DFT results

PET-OMat-S (machine-learned potential) predicts that a (101)-oriented FeRh2Ti3 surface (P4/mmm, no. 123) (5.6 Å film) has a surface energy γ of 2.1 J m-2.
r2SCAN meta-GGA predicts that a (11-20)-oriented F6NiRh surface (P312, no. 149) (9.5 Å film) (remark: doubtful: it includes the strain energy of another functional's geometry) has a surface energy γ of 1.2 J m-2.
PBEsol+D3 gives a (100)-oriented B2MgS4 surface (I4/m, no. 87) (13.5 Å film) (remark: doubtful: it includes the strain energy of another functional's geometry) a surface energy γ of 0.6 J m-2.
PET-OMat-S (machine-learned potential) predicts that the (001) surface of Pt6Ni2Al (C2/m) (7.7 Å film) has a surface energy γ of 2.5 J m-2.
SevenNet-l3i5 (machine-learned potential) gives a (0001)-oriented Eu surface (P63/mmc, no. 194) (12.2 Å film) a surface energy γ of 0.2 J m-2.
r2SCAN+D3(BJ) gives a (10-10)-oriented alpha-O3U surface (P-3m1, no. 164) (13.0 Å film) a surface energy γ of 0.9 J m-2.
r2SCAN meta-GGA gives a (110)-oriented CoNi3Si4 surface (Pmc21, no. 26) (8.5 Å film) a surface energy γ of 2.2 J m-2.
HSE06 hybrid DFT predicts that a (001)-oriented CuPt2 surface (I4/mmm, no. 139) (5.6 Å film) (remark: doubtful: it includes the strain energy of another functional's geometry) has a surface energy γ of 2.0 J m-2.
HSE06 hybrid DFT predicts that a (100)-oriented Al2AsInSb2 surface (Imm2, no. 44) (10.8 Å film) has a surface energy γ of 0.6 J m-2.
GGA-PBEsol gives a (110)-oriented Au2RhZn3 surface (P4/mmm, no. 123) (4.3 Å film) a surface energy γ of 1.3 J m-2.
HSE06 hybrid DFT predicts that a (100)-oriented C2CaCoFe surface (I-4m2, no. 119) (8.5 Å film) (remark: doubtful: it includes the strain energy of another functional's geometry) has a surface energy γ of 2.1 J m-2.
r2SCAN meta-GGA predicts that a (110)-oriented half-Heusler AsIrTi surface (6.2 Å film) has a surface energy γ of 1.9 J m-2.
mBEEF gives a (100)-oriented NbPd2 surface (I4/mmm, no. 139) (10.0 Å film) (remark: doubtful: it includes the strain energy of another functional's geometry) a surface energy γ of 2.4 J m-2.
GGA-PBEsol predicts that a (001)-oriented Ga12Mn surface (Im-3, no. 204) (3.7 Å film) has a surface energy γ of 0.8 J m-2.
HSE06 hybrid DFT gives the (101) surface of Pt2Ag3 (I4/mmm) (5.5 Å film) (remark: doubtful: it includes the strain energy of another functional's geometry) a surface energy γ of 1.3 J m-2.
r2SCAN+SOC predicts that a (100)-oriented Ta4W surface (I4/m, no. 87) (10.9 Å film) has a surface energy γ of 3.1 J m-2.